Simulation summary

1. GaAlPSb [Pmm2]: r2SCAN electron band mass 0.16 mₑ
2. K2SnBr6 [P21/c], -1.5% biaxial strain in the (001) plane, other dimensions held: r²SCAN+rVV10 electron band mass 0.60 mₑ
3. Ag2TaNbO6 [R3], -1% biaxial strain in the (0001) plane: PBEsol electron band mass 0.56 mₑ
4. monoclinic Sc<sub>5</sub>In<sub>2</sub>N<sub>7</sub> [C2/m], (001) plane strained biaxially by -0.75%: PBEsol electron band mass 0.37 mₑ